First-principles data

tetragonal YB₂C₂ (space group P4/mbm, no. 127)
functional: r2SCAN
bulk resistivity at room temperature: 16.9 μΩ·cm

hexagonal Al₉InNi₆Tb₂ (space group P6/mmm, no. 191)
functional: PBEsol
bulk resistivity at room temperature: 13.5 μΩ·cm

orthorhombic Au₃Rb₂ (space group Immm, no. 71)
functional: r2SCAN
bulk resistivity at room temperature: 18.2 μΩ·cm

monoclinic Zr₈C₃N₄ (space group C2/m, no. 12)
functional: r2SCAN
bulk resistivity at room temperature: 23.3 μΩ·cm

tetragonal CuNiDySi₂ (space group P4/nmm, no. 129)
functional: r2SCAN
bulk resistivity at room temperature: 11.1 μΩ·cm

hexagonal Li₄B₃C₅ (space group P6̄m2, no. 187)
functional: r2SCAN
bulk resistivity at room temperature: 14.2 μΩ·cm

orthorhombic Li₂BC₅ (space group Cmcm, no. 63)
functional: r2SCAN
bulk resistivity at room temperature: 5.6 μΩ·cm

trigonal Mo₂NbTaC₂N₂ (space group P3m1, no. 156)
functional: r2SCAN
bulk resistivity at room temperature: 45.1 μΩ·cm